[SCAN] trigonal MoWN2 [P3m1] (remark: doubtful: it includes the strain energy of another functional's geometry): energy relative to the P-6m2 ordering with 12% unlike pairs = -1.506 meV/atom